First-principles data

compound	symmetry	system	functional	remark	result
FeAu	R-3m	NSP calculation	r2SCAN	-	mean density of states in a window of roughly ±0.4 eV centred on E<sub>F</sub> 2.054 states/eV per atom; total energy with respect to the ferromagnetically initialised solution 1569 meV per Fe atom
SnWS<sub>2</sub>Se<sub>2</sub>	C2/m	-	mBEEF	doubtful: it includes the strain energy of another functional's geometry	heat of formation -0.25 eV/atom
La<sub>3</sub>AsS<sub>3</sub>	P2<sub>1</sub>/m	under uniaxial strain of +1.6% in the [001] direction, other dimensions fixed	HSE06	-	calculated band gap 0.85 eV
NiCuAl<sub>4</sub>	C2/m	-	HSE06	-	heat of formation -0.21 eV/atom
C<sub>10</sub>H<sub>10</sub>Cl<sub>4</sub>N<sub>2</sub>Pt	C2/m	under 3 GPa	rVV10	-	conduction-band effective mass 2.20 m₀
BiO<sub>2</sub>	C2/c	-	HSE06	-	shortest center-to-vertex distance in the Bi coordination polyhedron 2.081 Å; maximum first-shell bond length around bismuth 2.316 Å
MnCo2Pd9	P4/mmm	-	r2SCAN	-	V/N 14.4 Å3/atom
GeMnSe<sub>4</sub>	C2/m	-	rVV10	-	heat of formation -0.28 eV/atom
Ca2TeSe2	I4/mmm	on the lattice of Ba2TeSe2	r2SCAN	-	photon energy at which the absorption coefficient reaches 10 μm⁻¹ 2.485 eV; spectral reflectance at 589 nm 27.18 %; real part of the complex refractive index at 589 nm 3.177; optical extinction coefficient at a wavelength of 589 nm 0.046; real part of the complex refractive index at 193 nm 1.530; optical extinction coefficient at a wavelength of 193 nm 1.457
stannite Cu<sub>2</sub>CdGeTe<sub>4</sub>	-	-	PET-MAD-S 1.6+D3(BJ) (machine-learned potential)	-	V/N 28.1 Å3/atom
HgAsP	R3m	-	LDA	-	heat of formation 0.11 eV/atom
La<sub>2</sub>HfRh<sub>4</sub>Ge<sub>3</sub>	P-4m2	-	r2SCAN	-	V/N 19.2 Å3/atom
Ni<sub>2</sub>HfSi	Pmma	-	r2SCAN	-	mean density of states in a window of roughly ±0.2 eV centred on E<sub>F</sub> 0.497 states/eV per atom
BaNbP<sub>2</sub>O<sub>8</sub>	P-3m1	+3.38% [0001]/[1-100] shear strain	PBEsol	doubtful: a missing or small moment may come from starting with too little spin, or none	mean density of states in a window of roughly ±0.4 eV centred on E<sub>F</sub> 0.361 states/eV per atom
Sr<sub>3</sub>C	Cmme	-	PBEsol	-	V/N 34.5 Å3/atom
PbCo<sub>2</sub>F<sub>6</sub>	P-31m	-	HSE06	-	maximum atom-resolved spin moment 2.778 μ_B
YFeCd<sub>5</sub>	P4/mmm	cell parameters taken from YFeIn<sub>5</sub>	PBEsol	-	calculated band gap 0.00 eV
C<sub>5</sub>FeTe<sub>5</sub>	C2/c	-	LDA	-	calculated band gap 0.56 eV
AgIn	P4mm	initial space group Cmm2	SCAN	-	mean density of states in a window of roughly ±0.2 eV centred on E<sub>F</sub> 0.373 states/eV per atom
Cu2ZnCdGa2S6	P1	-2.4% biaxial strain in the (001) plane	GW (G₀W₀@PBE)	-	calculated band gap 1.11 eV
In<sub>2</sub>Al<sub>5</sub>As<sub>4</sub>Sb<sub>3</sub>	R3m	-	SOGGA	-	V/N 26.8 Å3/atom
Ti3SbTe6	R-3	-	PBEsol	-	V/N 27.9 Å3/atom
RbNaIrF<sub>6</sub>	P312	-	HISS	doubtful	hole effective mass (harmonic mean over directions) 8.914 m₀
Fe2IrZn	Cmmm	spins parallel	LDA	-	total magnetic moment per atom 1.11 Bohr magnetons per atom